Computed values

Task: estimate the PBEsol result for YSc₂In₂N₅ in I4/mmm, #139.
Answer: relative energy E_rel (reference: I4mm ordering) -9.498 meV atom⁻¹

Q: What does r2SCAN+rVV10 give for YSc₃InN₅ in Cmmm, #65 (remark: doubtful: it includes the strain energy of another functional's geometry)?
A: The relative energy E_rel (reference: I4mm ordering) is 6.094 meV atom⁻¹.

Task: estimate the r²SCAN result for HfTiCu₂Ge₂ in Cmmm, #65 (remark: doubtful: it includes the strain energy of another functional's geometry).
Answer: relative energy E_rel (reference: I4mm ordering) 0.903 meV atom⁻¹

Task: estimate the PBE result for YVAl₆ in Cmmm, #65 (Amm2 order with 80% unlike pairs) (remark: doubtful: it includes the strain energy of another functional's geometry).
Answer: relative energy E_rel (reference: I4mm ordering) 24.72 meV atom⁻¹

Q: What does AM05 give for SrYCoO₄ in Cmcm, #63 (Amm2 order with 78% unlike pairs) (remark: doubtful: it includes the strain energy of another functional's geometry)?
A: The relative energy E_rel (reference: I4mm ordering) is 42.19 meV atom⁻¹.

Task: estimate the PBEsol result for YScInN₃ in Cmmm, #65 (remark: doubtful: it includes the strain energy of another functional's geometry).
Answer: relative energy E_rel (reference: I4mm ordering) 10.56 meV atom⁻¹

Task: estimate the r²SCAN result for BaSrTi₂O₆ in P4/mmm, #123 (P4/mmm order with 67% unlike pairs) (remark: doubtful: it includes the strain energy of another functional's geometry).
Answer: relative energy E_rel (reference: I4mm ordering) -2.595 meV atom⁻¹

Task: estimate the HSE06 result for Pb₂ZrSnO₆ in P4mm, #99 (P4mm order with 33% unlike pairs) (remark: doubtful: it includes the strain energy of another functional's geometry).
Answer: relative energy E_rel (reference: I4mm ordering) 14.22 meV atom⁻¹

Q: What does PBEsol give for SrPbTi₂O₆ in P4mm, #99 (P4mm order with 33% unlike pairs)?
A: The relative energy E_rel (reference: I4mm ordering) is 2.671 meV atom⁻¹.

Q: What does r2SCAN+rVV10 give for Pb₂ZrTiO₆ in P4mm, #99 (P4mm order with 67% unlike pairs)?
A: The relative energy E_rel (reference: I4mm ordering) is -8.034 meV atom⁻¹.

Q: What does PBEsol give for KLaCrO4 in Cmmm (Amm2 order with 67% unlike pairs) (remark: doubtful: it includes the strain energy of another functional's geometry)?
A: The relative energy E_rel (reference: I4mm ordering) is -6.272 meV atom⁻¹.

Task: estimate the r2SCAN+SOC result for La₄BiSb in Cmcm, #63 (remark: doubtful: it includes the strain energy of another functional's geometry).
Answer: relative energy E_rel (reference: I4mm ordering) 1.777 meV atom⁻¹